Simulation summary

compound & space group & method & result \\
\hline
BeLi$_6$GeSi & #187 & DFT (r2SCAN) & D$_{calc}$ 2.07 g/cc; decomposition energy (negative if stable) 42 meV/atom; crystal binding energy relative to isolated atoms 2.67 eV/atom; DOS at E$_F$ 0.14 per eV per atom \\
In$_3$Li$_2$ & #123 & DFT-PBEsol & D$_{calc}$ 5.84 g/cc; DOS at E$_F$ 0.33 per eV per atom \\
In$_2$Cu & #64 & DFT (r2SCAN) & D$_{calc}$ 8.02 g/cc; decomposition energy (negative if stable) 22 meV/atom; crystal binding energy relative to isolated atoms 2.95 eV/atom; DOS at E$_F$ 0.32 per eV per atom \\
BaSbTe$_2$F & #31 & r2SCAN+rVV10 & D$_{calc}$ 5.70 g/cc; decomposition energy (negative if stable) 27 meV/atom; crystal binding energy relative to isolated atoms 3.92 eV/atom \\